DFT results

1. Ir [Fm-3m], free-standing (110) slab, 0.68 nm thick,, 5 atomic layers, with 9.5 H atoms/nm² adsorbed in an ordered layer on the top face, 300 K, current along [1-10]: r²SCAN (remark: not checked against measurements; magnetic here, unlike the bulk, perhaps spuriously; functionals differ widely on its moments) ballistic conductance per unit width 14.1 G₀/nm, ballistic conductance per unit area 1.60 ×10¹⁵ S/m², bulk-normalized ballistic conductance per area 0.799, fraction of bulk conductivity at the same constant scattering time 0.518, percentage of ballistic conductance carried by majority-spin electrons 49 %, ballistic conductance ratio G/G_clean (same crystallographic direction) 1.09